Calculated properties

Compound	Case	Functional	Remark	Result
Al2O3 on Al0.25Ga0.75N(0001)	O atom (bonded to 3 Al at 1.79 to 2.02 Å; 2.0 Å from the defect's centre; 4.1 Å into the amorphous Al2O3 from the interface at the Ga face (0001) of Al0.25Ga0.75N) at an O vacancy (charge 0; 4.8 Å into the amorphous Al2O3 from the interface at the Ga face (0001) of Al0.25Ga0.75N) in a stack	HSE	one small model of the interface; the glass has partly ordered; atoms move off their sites	O IAO charge (ground state) -0.92 e
gaseous FeO(OH)2⁺	quartet, cation of: dihydroxooxoiron	ωB97X-D3(BJ)	a ground state's spin is unsure	shortest distance from the central iron atom to a ligand oxygen atom 1.601 angstrom; maximum centre-to-ligand Fe–O distance 1.688 angstrom; minimum bond angle θ(O–Fe–O) 115 °; maximum O-Fe-O angle 131 °